Computed values

Li2CoAlO4 (C2/m, No. 12) was studied in r2SCAN+rVV10, where its cell volume per atom equals 7.9 Å3/atom.
ZrTi3As2 (I4mm) was studied in r²SCAN, where its cell volume per atom equals 16.9 Å3/atom.
Within r²SCAN, LaPdSi3 (I4mm, No. 107) is found to have a cell volume per atom of 18.4 Å3/atom.
Within r2SCAN+rVV10, CaTe3 (Cmcm, No. 63) is found to have a cell volume per atom of 31.3 Å3/atom.
Ba7CdSn12O32 (Cm, No. 8) was studied in r2SCANh, where its cell volume per atom equals 15.9 Å3/atom.
La2GeS (R-3m, No. 166) was studied in r2SCAN+rVV10, where its cell volume per atom equals 28.2 Å3/atom.
Hf8GeSi7 (P-1) was studied in r²SCAN, where its cell volume per atom equals 17.1 Å3/atom.
Within r2SCANh, LiCu15Mo8O32 (C2) is found to have a cell volume per atom of 14.7 Å3/atom.
Within r2SCAN+rVV10, Pb31OsSe32 (Fmm2, No. 42) is found to have a cell volume per atom of 28.6 Å3/atom.
FePtSb4 (P2/m, No. 10) was studied in r²SCAN, where its cell volume per atom equals 22.3 Å3/atom.
Mn3Al (I4/mmm, No. 139) was studied in r²SCAN, where its cell volume per atom equals 13.4 Å3/atom.
Sr16Rh8Ta7SbO48 (I4/m, No. 87) was studied in r2SCANh, where its cell volume per atom equals 12.4 Å3/atom.